Q: What does r2SCAN on r2SCAN+rVV10 geometries give for the reaction Hf-O + NH3 → Hf-NH2 + H-O of one molecule with one Hf-O bond in Hf$_{2}$Si$_{2}$O$_{5}$N$_{2}$ glass (single representative site, Hf-O length 2.03 Å, attacked Hf coordination 5 O + 1 N, leaving O coordination 1 Si + 2 Hf, angles at O of 84 and 131 deg to the bond) (remark: not checked against measurements; a learned potential made the glass; other bonds change too; the search is unsure in glasses with a metal)?
A: The relative energy ΔE of the reactant complex (free gas + empty glass = 0) is 0.45 eV.

Q: What does PBE0-D3(BJ) on r2SCAN+rVV10 geometries give for the reaction Se-Se + CH3OH → Se-OCH3 + H-Se of one molecule with one Se-Se bond in GeSe$_{2}$ glass (single bond picked as typical, 2.35 Å, attacked Se with Se/Ge neighbour counts 1/1, leaving Se with Se/Ge counts 1/1, angle 97° to the bond) (remark: not checked against measurements; a learned potential made the glass; includes a lasting rearrangement of the glass)?
A: The relative energy ΔE of the reactant complex (free gas + empty glass = 0) is -0.45 eV.

Q: What does PBE0-D3(BJ) on r2SCAN+rVV10 geometries give for the reaction Si-N + H2 → Si-H + H-N of one molecule with one Si-N bond in Si$_{4}$O$_{5}$N$_{2}$ glass (one typical site, r(Si–N) = 1.73 Å, CN of attacked Si = 2 O + 2 N, CN of leaving N = 3 Si, θ(Si–N–Si) = 131°, 131° from the reacting bond) (remark: not checked against measurements; a learned potential made the glass)?
A: The relative energy ΔE of the reactant complex (free gas + empty glass = 0) is -0.15 eV.

Task: estimate the rev-vdW-DF2 on r2SCAN+rVV10 geometries result for the reaction Al-O + NH3 → Al-NH2 + H-O of one molecule with one Al-O bond in Al$_{2}$SiO$_{5}$ glass (for cleavage of one 1.72 Å bond chosen for its low transition- and final-state energies, with attack on Al bound to 4 O and the leaving O bridging 2 Al at 169°) (remark: not checked against measurements; a learned potential made the glass; other bonds change too; the search is unsure in glasses with a metal).
Answer: relative energy ΔE of the reactant complex (free gas + empty glass = 0) -1.68 eV

Q: What does PBE0-D3(BJ) on r2SCAN+rVV10 geometries give for the reaction Si-CH3 + H2S → Si-SH + CH4 of one molecule with one Si-CH3 bond in organosilicate glass (SiCOH) with one methyl group to three Si (modelled as Si30C10O55H30) (at one 1.84 Å bond picked as typical, with the attacked Si bonded to 3 O and 1 C, and the leaving C to 3 H and 1 Si at angles of 110°, 111° and 111° to the bond) (remark: not checked against measurements; the glass is a bond-switching model)?
A: The relative energy ΔE of the reactant complex (free gas + empty glass = 0) is -0.38 eV.

Task: estimate the PBE0-D3(BJ) on r2SCAN+rVV10 geometries result for the reaction Si-O + HCl → Si-Cl + H-O of one molecule with one Si-O bond in densified amorphous SiO2 (at one 1.65 Å bond picked for a low product, with the attacked Si bonded to 4 O, and the leaving O to 2 Si at an angle of 123° to the bond) (remark: not checked against measurements; the glass is a bond-switching model).
Answer: relative energy ΔE of the reactant complex (free gas + empty glass = 0) 0.56 eV

Task: estimate the rev-vdW-DF2 on r2SCAN+rVV10 geometries result for the reaction Ti-O + H2 → Ti-H + H-O of one molecule with one Ti-O bond in SrTiO$_{3}$ glass (at one 1.8 Å bond picked as typical, with the attacked Ti bonded to 4 O, and the leaving O to 1 Ti and 4 Sr at angles of 83°, 86°, 106° and 120° to the bond) (remark: not checked against measurements; a learned potential made the glass; the search is unsure in glasses with a metal).
Answer: relative energy ΔE of the reactant complex (free gas + empty glass = 0) -0.09 eV

Task: estimate the rev-vdW-DF2 on r2SCAN+rVV10 geometries result for the reaction Y-O + NH3 → Y-NH2 + H-O of one molecule with one Y-O bond in Y$_{2}$O$_{3}$ glass (one scissile bond of 2.19 Å selected for a low-lying transition state, with 6 O around the target Y and 3 Y around the leaving O, whose other bonds are at 113° and 124° to it) (remark: not checked against measurements; a learned potential made the glass; other bonds change too; the search is unsure in glasses with a metal; includes a lasting rearrangement of the glass).
Answer: relative energy ΔE of the reactant complex (free gas + empty glass = 0) -0.21 eV

Q: What does PBE0-D3(BJ) on r2SCAN+rVV10 geometries give for the reaction Si-O + H2S → Si-SH + H-O of one molecule with one Si-O bond in HfSiO$_{4}$ glass (at a representative 1.66 Å Si–O bond, with the attacked Si coordinated by 4 O, and the leaving O by 1 Si and 2 Hf at 100° and 101° to that bond) (remark: not checked against measurements; a learned potential made the glass; the search is unsure in glasses with a metal)?
A: The relative energy ΔE of the reactant complex (free gas + empty glass = 0) is -0.02 eV.

Q: What does r2SCAN on r2SCAN+rVV10 geometries give for the reaction Zn-O + H2S → Zn-SH + H-O of one molecule with one Zn-O bond in InGaZnO$_{4}$ glass (at one 2 Å bond picked for a low transition state, with the attacked Zn bonded to 4 O, and the leaving O to 1 Ga, 2 Zn and 1 In at angles of 111°, 120° and 122° to the bond) (remark: not checked against measurements; a learned potential made the glass; other bonds change too; the search is unsure in glasses with a metal)?
A: The relative energy ΔE of the reactant complex (free gas + empty glass = 0) is 2.06 eV.

Q: What does PBE0-D3(BJ) on r2SCAN+rVV10 geometries give for the reaction Si-O + HCl → Si-Cl + H-O of one molecule with one Si-O bond in amorphous SiOCN with 11% H (modelled as Si40O40N18C10H14) (at one 1.6 Å bond picked as typical, with the attacked Si bonded to 4 O, and the leaving O to 2 Si at an angle of 142° to the bond) (remark: not checked against measurements; the glass is a bond-switching model)?
A: The relative energy ΔE of the reactant complex (free gas + empty glass = 0) is -0.22 eV.

Q: What does r2SCAN+rVV10 give for the reaction As-Se + HF → As-F + H-Se of one molecule with one As-Se bond in As$_{2}$Se$_{3}$ glass (one site chosen for a low-lying TS, d(As–Se) = 2.41 Å, ∠As–Se–As = 89°, 3 Se on the attacked As, 2 As on the leaving Se) (remark: not checked against measurements; a learned potential made the glass)?
A: The relative energy ΔE of the reactant complex (free gas + empty glass = 0) is -0.46 eV.

Q: What does PBE0-D3(BJ) on r2SCAN+rVV10 geometries give for the reaction La-O + H2 → La-H + H-O of one molecule with one La-O bond in La$_{2}$Si$_{2}$O$_{7}$ glass (one typical site: 2.53 Å bond, attacked La with 8 O neighbors, leaving O with 4 La neighbors, angles to the bond 93°, 103° and 111°) (remark: not checked against measurements; a learned potential made the glass; other bonds change too; the search is unsure in glasses with a metal; counted from a lower form of the glass)?
A: The relative energy ΔE of the reactant complex (free gas + empty glass = 0) is 0.43 eV.

Task: estimate the r2SCAN+rVV10 result for the reaction Si-CH3 + H2S → Si-SH + CH4 of one molecule with one Si-CH3 bond in Si$_{40}$C$_{44}$H$_{60}$ model of a-SiC:H at 42 at% H (at one typical 1.86 Å bond of the attacked SiC4 unit, leaving-group C attached to 3 H and 1 Si, its other bonds at 107°, 113° and 114° to this one) (remark: not checked against measurements; the glass is a bond-switching model).
Answer: relative energy ΔE of the reactant complex (free gas + empty glass = 0) 0.02 eV

Q: What does r2SCAN on r2SCAN+rVV10 geometries give for the reaction Si-O + CH3OH → Si-OCH3 + H-O of one molecule with one Si-O bond in borophosphosilicate glass with three B and two P to 14 Si (modelled as Si28B6P4O75) (at one 1.66 Å bond picked for a low transition state, with the attacked Si bonded to 4 O, and the leaving O to 1 P and 1 Si at an angle of 123° to the bond) (remark: not checked against measurements; the glass is a bond-switching model; other bonds change too; includes a lasting rearrangement of the glass)?
A: The relative energy ΔE of the reactant complex (free gas + empty glass = 0) is -0.23 eV.

Task: estimate the PBE0-D3(BJ) on r2SCAN+rVV10 geometries result for the reaction Si-O + HF → Si-F + H-O of one molecule with one Si-O bond in Na$_{2}$Si$_{2}$O$_{5}$ glass (for one representative 1.64 Å Si–O bond, attacked Si coordinated by 4 O, leaving O by 2 Si, Si–O–Si angle 130°) (remark: not checked against measurements; a learned potential made the glass; other bonds change too; the search is unsure in glasses with a metal).
Answer: relative energy ΔE of the reactant complex (free gas + empty glass = 0) -0.98 eV

Task: estimate the r2SCAN+rVV10 result for the reaction Al-O + H2O → Al-OH + H-O of one molecule with one Al-O bond in LaAlO$_{3}$ glass (at one 1.76 Å bond picked for a low transition state and for a low product, with the attacked Al bonded to 4 O, and the leaving O to 2 Al and 1 La at angles of 95° and 121° to the bond) (remark: not checked against measurements; a learned potential made the glass; other bonds change too; the search is unsure in glasses with a metal; the energy may include a settling of the glass).
Answer: relative energy ΔE of the reactant complex (free gas + empty glass = 0) -0.39 eV

Q: What does rev-vdW-DF2 on r2SCAN+rVV10 geometries give for the reaction C=C + HCl → C(Cl)-CH of one molecule with one C=C bond in amorphous hydrogenated carbon (a-C:H) containing 36 at.% hydrogen (C$_{96}$H$_{54}$ model) (at one 1.34 Å bond picked for a low transition state, with the attacked C bonded to 3 C, and the double bond's other C to 1 H and 2 C at angles of 119° and 126° to the bond) (remark: not checked against measurements; the glass is a bond-switching model)?
A: The relative energy ΔE of the reactant complex (free gas + empty glass = 0) is -0.14 eV.

Q: What does PBE0-D3(BJ) on r2SCAN+rVV10 geometries give for the reaction Si-O + HBr → Si-Br + H-O of one molecule with one Si-O bond in a-SiO$_{2}$ (1 OH per 6 Si, Si$_{36}$O$_{75}$H$_{6}$ supercell) (one site chosen for a low-lying TS, d(Si–O) = 1.63 Å, ∠Si–O–Si = 136°, 4 O on the attacked Si, 2 Si on the leaving O) (remark: not checked against measurements; the glass is a bond-switching model)?
A: The relative energy ΔE of the reactant complex (free gas + empty glass = 0) is -0.25 eV.

Task: estimate the rev-vdW-DF2 on r2SCAN+rVV10 geometries result for the reaction Ge-S + H2S → Ge-SH + H-S of one molecule with one Ge-S bond in GeS$_{2}$ glass (single site chosen for a low-energy product: bond length 2.42 Å, Ge under attack with 2 S neighbors, departing S with 2 Ge neighbors and a bond angle of 89°) (remark: not checked against measurements; a learned potential made the glass).
Answer: relative energy ΔE of the reactant complex (free gas + empty glass = 0) 0.40 eV

Task: estimate the r2SCAN+rVV10 result for the reaction Sn-O + NH3 → Sn-NH2 + H-O of one molecule with one Sn-O bond in SnO$_{2}$ glass (one typical site: 2.12 Å bond, attacked Sn with 6 O neighbors, leaving O with 4 Sn neighbors, angles to the bond 95°, 100° and 117°) (remark: not checked against measurements; a learned potential made the glass; other bonds change too; the search is unsure in glasses with a metal).
Answer: relative energy ΔE of the reactant complex (free gas + empty glass = 0) 1.71 eV

Q: What does PBE0-D3(BJ) on r2SCAN+rVV10 geometries give for the reaction Si-C + CH3OH → Si-OCH3 + H-C of one molecule with one Si-C bond in organosilicate glass (SiCOH) with CH2 as a quarter of its bridges (modelled as Si32C16O48H32) (at one 1.86 Å bond picked for a low transition state, with the attacked Si bonded to 3 O and 1 C, and the leaving C to 2 H and 2 Si at angles of 110°, 110° and 112° to the bond) (remark: not checked against measurements; the glass is a bond-switching model)?
A: The relative energy ΔE of the reactant complex (free gas + empty glass = 0) is -0.47 eV.

Q: What does PBE0-D3(BJ) on r2SCAN+rVV10 geometries give for the reaction Nb-O + NH3 → Nb-NH2 + H-O of one molecule with one Nb-O bond in Nb$_{2}$O$_{5}$ glass (one site chosen for a low-lying TS, d(Nb–O) = 1.84 Å, ∠Nb–O–Nb = 132°, 5 O on the attacked Nb, 2 Nb on the leaving O) (remark: not checked against measurements; a learned potential made the glass; other bonds change too; the search is unsure in glasses with a metal)?
A: The relative energy ΔE of the reactant complex (free gas + empty glass = 0) is -1.45 eV.

Q: What does PBE0-D3(BJ) on r2SCAN+rVV10 geometries give for the reaction Si-Si + H2 → Si-H + H-Si of one molecule with one Si-Si bond in silicon-rich hydrogenated amorphous silicon nitride (SiN:H) with 13% H (modelled as Si52N56H16) (at one 2.37 Å bond picked as typical, with the attacked Si bonded to 1 H, 2 N and 1 Si, and the leaving Si to 2 N and 2 Si at angles of 105°, 115° and 124° to the bond) (remark: not checked against measurements; the glass is a bond-switching model)?
A: The relative energy ΔE of the reactant complex (free gas + empty glass = 0) is 1.50 eV.